Simulation summary

clean Mo(110) vs. amorphous SiO<sub>2</sub> with 4.1 OH/nm², initial uptake of Mo(CO)6 after the inhibitor hexafluoroacetylacetone (enol) (100 Pa; a full layer wherever it stays), precursor partial pressure 10 Pa; transition-state theory on rev-vdW-DF2//r2SCAN+rVV10 (no better than guessing on published processes) (remark: this method missed its lab check on sticking probabilities; first steps on ideal surfaces, not a film's selectivity; one patch of a glass that a learned potential made; the slab has a lower form; this approach missed its lab check on selectivity; uptake on Mo(110) is rough); log10 of the uptake selectivity for Mo(110) over SiO<sub>2</sub> (ratio of rates) at 150 °C: -32.3; log10 of the uptake selectivity for Mo(110) over SiO<sub>2</sub> (ratio of rates) at 250 °C: -26.5; log10 of the uptake selectivity for Mo(110) over SiO<sub>2</sub> (ratio of rates) at 350 °C: -22.5